First-principles data

[r2SCAN molecular dynamics] initially clean asymmetric-dimer Si(100)-p(2×2) with H added to a coverage of 5.1 × 10¹⁴ atoms/cm², recoil ejection of H from the surface, outermost H atom with 1 H-Si bond to the surface, 3.707 eV recoil along the outward surface normal, 1.18 nm² cell, 0 K, single trajectory: strongest attractive force pulling the hydrogen atom back towards the surface = 2.89 eV/Å, upward displacement of the H atom at maximum force = 0.53 Å, angle between the flight direction and the surface normal as the H comes clear = 27 °, kinetic energy of the outgoing hydrogen atom transverse to the surface normal as it comes free = 0.05 eV, kinetic energy in the slab upon escape of the hydrogen atom = 0.03 eV, greatest atomic displacement in the substrate at the instant the recoiling H escapes = 0.08 Å